We ran DFT (PBEsol) on In2GaAlN4 [P3m1] (-1% biaxial strain in the (0001) plane) and found that its strain normal to the (0001) plane is 0.633 %. We ran DFT (LDA) on rhombohedral B13N2 (at 16 GPa) and found that its density of states within about 0.4 eV of the Fermi level is 0.172 states/eV per atom. We ran MACE-MPA-0 (machine-learned potential) on orthorhombic MgNi2P [Pnma] and found that its formation energy is -0.57 eV/atom. We ran SCAN on thortveitite-type In2O7Si2 and found that its computed smallest direct gap is 3.509 eV.